{"compound": "SnZrSr2Si2O10", "space_group": "P21/c", "method": "HSE06 hybrid DFT", "density [g/cm³]": 4.71, "energy above competing phases [meV/atom]": 15}
{"compound": "6H-boron nitride", "space_group": "P63mc", "system": "C_N", "method": "the study of a defect (r2SCAN+rVV10, against HSE06's band edges, with one trapped carrier's self-interaction removed)", "defect's formation energy in mid-gap, under the growth that favours it [eV]": 0.25}
{"compound": "ordered Ta1.5Nb3.5Pd8", "space_group": "Pmmm", "method": "r2SCAN meta-GGA", "bulk modulus [GPa]": 209}
{"compound": "Hf2Ru5Ga2", "space_group": "Cmcm", "method": "r2SCAN meta-GGA", "density [g/cm³]": 12.32, "energy above competing phases [meV/atom]": 69, "cohesive energy [eV/atom]": 6.06, "states at Fermi level [per eV per atom]": 0.56}
{"compound": "GaAsSe", "space_group": "R-3m", "system": "interstitial H", "method": "r2SCAN+rVV10, against HSE06's band edges", "defect's donor level, below the conduction-band bottom [eV]": 0.78, "defect's acceptor level, above the valence-band top [eV]": 0.18, "defect's deepest level, from the nearer band edge [eV]": 0.18, "formation energy of interstitial H⁺ at the valence-band top [eV]": 1.48}
{"compound": "Sc2Ba3Te2O12", "space_group": "P-4m2", "method": "r2SCAN meta-GGA", "calculated band gap [eV]": 3.38}
{"compound": "GaMg4LiO6", "space_group": "Cmmm", "method": "r2SCAN+rVV10", "volume [Å³ per atom]": 9.0}
{"compound": "wulfenite (lead(II) molybdate)", "system": "(213)-oriented surface", "method": "r2SCAN meta-GGA", "surface energy [J/m²]": 0.33}
{"compound": "MoScBaRbO6", "space_group": "F-43m", "method": "r2SCAN meta-GGA", "density [g/cm³]": 5.66, "energy above competing phases [meV/atom]": 72, "cohesive energy [eV/atom]": 5.79}
{"compound": "Ti2AlO5F", "space_group": "I4/m", "method": "r2SCAN meta-GGA", "volume [Å³ per atom]": 11.1}
{"compound": "CoGa2", "space_group": "Fddd", "method": "r2SCAN meta-GGA", "volume [Å³ per atom]": 13.2}
{"compound": "AlBe2AgO4", "space_group": "P-3m1", "method": "HSE06 hybrid DFT", "magnetic moment [μB per atom]": 0.00}
{"compound": "Pb12Au7Ba2", "space_group": "P-3", "method": "r2SCAN meta-GGA", "formation energy [eV per atom]": -0.28}
{"compound": "Ba3Ni17Ga10", "space_group": "P-3m1", "method": "r2SCAN meta-GGA", "volume [Å³ per atom]": 15.2}
{"compound": "Mn5Ge3", "space_group": "P63/mcm", "system": "(11-22)-oriented surface", "method": "r2SCAN meta-GGA", "work function [eV]": 4.27}
{"compound": "ThSr2As2Se", "space_group": "P-3m1", "method": "r2SCAN meta-GGA", "volume [Å³ per atom]": 30.0}
{"compound": "Sn2RuTa3C", "space_group": "Fd-3m", "method": "DFT (PBEsol)", "density [g/cm³]": 13.48, "energy above competing phases [meV/atom]": 132, "states at Fermi level [per eV per atom]": 0.31}
{"compound": "CsSc13Hf2Se12S12", "space_group": "P2/m", "method": "r2SCAN+rVV10", "formation energy [eV per atom]": -1.98}
{"compound": "Y6In2HfN9", "space_group": "P-31m", "method": "r2SCAN meta-GGA", "bulk modulus [GPa]": 181}
{"compound": "SnSc2O2", "space_group": "I4/mmm", "method": "r2SCAN+rVV10", "formation energy [eV per atom]": -2.73}
{"compound": "MgCl2·2H2O", "space_group": "C2/m", "system": "(110)-oriented surface", "method": "r2SCAN+rVV10", "ionization energy [eV]": 7.62}
{"compound": "Ge2P2Se6", "space_group": "P21/c", "method": "r2SCAN+D4", "exfoliation energy [meV/Å²]": 19.3, "exfoliation energy without the dispersion term [meV/Å²]": 8.1}
{"compound": "Bi2Se3", "space_group": "R-3m", "method": "HSE06+D3", "calculated band gap [eV]": 0.58, "observed": "band gap = 0.28 eV (tetradymite type)"}
{"compound": "h-yttrium orthoferrite", "space_group": "P63cm", "method": "r2SCAN+U", "remark": "the magnetic order is undecided", "largest atomic moment [μB]": 3.86, "magnetisation [T]": 0.00, "lead of parallel spins over the best other order [meV per magnetic atom]": -133, "observed": "YFeO3 (orthoferrite, Pnma): saturation magnetisation = 0.0106 T (weak net moment of canted antiferromagnet)"}
{"compound": "KAlP2", "space_group": "C2221", "method": "HSE06 hybrid DFT", "calculated band gap [eV]": 2.19}
{"compound": "InCs2BTe5", "space_group": "Cc", "method": "r2SCAN+rVV10", "magnetic moment [μB per atom]": 0.00}
{"compound": "Ni3Ce3Sb4", "space_group": "I-43d", "system": "(110)-oriented surface", "method": "r2SCAN meta-GGA", "adsorption energy of whole NH3 in r2SCAN [eV]": -1.05}
{"compound": "AlNaB4", "space_group": "P6/mmm", "method": "r2SCAN meta-GGA", "volume [Å³ per atom]": 9.8}
{"compound": "Zn2CuPt", "space_group": "I4/mmm", "system": "(112)-oriented surface", "method": "r2SCAN+rVV10", "work function [eV]": 4.90}
{"compound": "Sn3Ni4Sb9", "space_group": "Cm", "method": "r2SCAN meta-GGA", "shear modulus [GPa]": 43, "Young's modulus [GPa]": 109}
{"compound": "Sc10Nb6C15", "space_group": "Im-3m", "method": "r2SCAN meta-GGA", "volume [Å³ per atom]": 12.3}
{"compound": "As6O4Se5", "space_group": "Pmn21", "method": "r2SCAN+rVV10", "volume [Å³ per atom]": 23.1}